DFT results

amorphous Al2O3 with 7.2×10¹⁴ OH/cm², MoCl5 adsorbed on a full inhibitor layer of trimethoxy(phenyl)silane (bound by SiPh(OMe)3 + H* → SiC8H11O2* + CH4O; 1.8 per nm²), 1.11 nm² slab cell, gas phase at 10 Pa
functional: transition-state theory on r2SCAN+rVV10
remark: not checked against measurements; one patch of a glass that a learned potential made; the slab has a lower form; with estimated vibrations
base-10 logarithm of the equilibrium fractional coverage of the intact adsorbate at 400 °C, without reactions: -6.6

amorphous Si3N4 with 4.3 NH2 and 4.3 NH per nm², carrying the product of N-H* + Ru(acac)3 → N-Ru(acac)2* + Hacac, H2 adsorbed, 2.33 nm² slab cell, gas phase at 10 Pa
functional: transition-state theory on optB88-vdW//r2SCAN+rVV10
remark: not checked against measurements; one patch of a glass that a learned potential made; the slab has a lower form
base-10 logarithm of the equilibrium fractional coverage of the intact adsorbate at 250 °C, without reactions: -7.4